First-principles data

At the r2SCAN+rVV10 level, the reaction [C7H18NO2Si]* + Ru(tmm)(CO)3 → [C7H18NO2Si]Ru(tmm)(CO)2* + CO (Ru(tmm)(CO)3 = tricarbonyl(trimethylenemethane)ruthenium) at a full inhibitor layer of (3-aminopropyl)triethoxysilane (bound by APTES + H* → SiC7H18NO2* + C2H6O; 1.4 per nm²), less one molecule per cell, on a-SiO2 with an OH site density of 4.1 sites/nm² (1.45 nm² supercell) (remark: not checked against measurements; an unconfirmed saddle; one patch of a glass that a learned potential made; the slab has a lower form) shows a transition-state energy relative to the separated reactants of 1.54 eV and an energy barrier with respect to the adsorbed state of 2.33 eV.